Computed values

Task: estimate the PBEsol on HSE06 geometries result for the germanium-yttrium pair (Ge_Al–Y_Al) in α-alumina (charge 0, spin 1/2, about C3 symmetry, nucleus: Al with 6 O at 1.84 to 1.99 Å, 3.49 Å from the atom with the most spin, mean of 3 alike) (remark: this charge is never the stable one).
Answer: quadrupole coupling eQVzz/h of ²⁷Al -3.19 MHz and net spin on the atom (in its Voronoi cell) 0.003 electrons